DFT results

We ran DFT-r2SCAN on cubic TiMnRuAl (#216) and found that its closest Ru–Al contact distance is 2.63 Å and its closest Ti–Mn contact distance is 2.63 Å.
When monoclinic CsTl₃In₂Cl₆ (#12) is calculated with r²SCAN+rVV10, the closest In–Cl contact distance is 2.86 Å, the closest Tl–Cl contact distance is 3.07 Å and the closest Cs–Cl contact distance is 3.39 Å.
We ran r²SCAN+U on Ca2FeAl2Si3O13 (P21/m) and found that its closest Si–O contact distance is 1.58 Å, its closest Al–O contact distance is 1.82 Å, its closest Fe–O contact distance is 1.92 Å and its closest Ca–O contact distance is 2.22 Å.
We ran r²SCAN+rVV10 on triclinic C₁₂H₁₁ClN₄O (#2) and found that its closest H–N contact distance is 1.01 Å, its closest C–H contact distance is 1.08 Å, its closest C–O contact distance is 1.23 Å, its closest C–N contact distance is 1.30 Å, its shortest C–C bond length is 1.39 Å and its closest C–Cl contact distance is 1.75 Å.
We ran r²SCAN+U+rVV10 on orthorhombic Rb₂CrCl₄F₂ (#69) and found that its closest Cr–F contact distance is 1.79 Å, its closest Cr–Cl contact distance is 2.30 Å and its closest Rb–Cl contact distance is 3.32 Å.
When CeSe2I2 (C2/m) is calculated with r²SCAN+rVV10, the shortest Se–Se bond length is 2.32 Å, the closest Ce–Se contact distance is 2.93 Å and the closest Ce–I contact distance is 3.11 Å.
When C20H17O2P (Cc) is calculated with r²SCAN+rVV10, the closest C–H contact distance is 1.08 Å, the closest C–O contact distance is 1.22 Å, the shortest C–C bond length is 1.38 Å and the closest P–O contact distance is 1.50 Å.
When orthorhombic CaCuZn (#62) is calculated with DFT-r2SCAN, the closest Cu–Zn contact distance is 2.55 Å and the closest Ca–Cu contact distance is 3.00 Å.
When rhombohedral C₁₂H₁₈MoN₆O₃ (#148) is calculated with r²SCAN+rVV10, the closest C–H contact distance is 1.07 Å, the closest C–N contact distance is 1.33 Å and the closest Mo–O contact distance is 1.74 Å.
We ran DFT-r2SCAN on hexagonal Ta₂Cr₃Si (#194) and found that its shortest Cr–Cr bond length is 2.34 Å, its closest Cr–Si contact distance is 2.48 Å and its closest Ta–Si contact distance is 2.84 Å.
We ran r²SCAN+rVV10 on triclinic C₁₂H₄₄Cl₁₂In₂N₆O₄ (#2) and found that its closest H–O contact distance is 0.97 Å, its closest N–H contact distance is 1.03 Å, its closest H–C contact distance is 1.09 Å, its closest H–Cl contact distance is 2.13 Å and its closest In–Cl contact distance is 2.51 Å.
We ran r²SCAN+U on orthorhombic CuPdO₂ (#53) and found that its closest Cu–O contact distance is 1.95 Å and its closest Pd–O contact distance is 2.02 Å.
When monoclinic Rb₂YScSe₄ (#10) is calculated with r²SCAN+rVV10, the closest Sc–Se contact distance is 2.76 Å, the closest Y–Se contact distance is 2.86 Å and the closest Rb–Se contact distance is 3.35 Å.
When orthorhombic Ta₃Co₅ (#63) is calculated with DFT-r2SCAN, the closest Ta–Co contact distance is 2.47 Å and the shortest Co–Co bond length is 2.52 Å.
When monoclinic C₁₂H₆Cl₄ (#15) is calculated with r²SCAN+rVV10, the closest C–H contact distance is 1.08 Å, the shortest C–C bond length is 1.38 Å and the closest C–Cl contact distance is 1.74 Å.
When monoclinic Pu₂Cl₃F₂ (#12) is calculated with r²SCAN+U, the closest Pu–F contact distance is 2.40 Å and the closest Pu–Cl contact distance is 2.83 Å.